zinc blende SiGe, Ir(Si) defect, an ordered alloy, charge 0, spin 1/2, about C3v symmetry, nucleus: Si with 4 Ge at 2.39 to 2.40 Å, 4.03 Å from the atom with the most spin, mean of 3 alike | DD-PBE0 on HSE06 geometries (remark: the isotropic part lacks core polarization) | ²⁹Si isotropic hyperfine coupling constant: -44.1 MHz | anisotropic HF interaction constant b for ²⁹Si (defined by A∥ = a + 2b): -5.14 MHz
an extra Ge atom in amorphous In2O3, charge +4, mean over cells | DFT (r2SCAN) (remark: not checked against measurements; a learned potential made the glass; a lower path may be missing) | overall barrier to travel 10 Å from the most stable position: 3.09 eV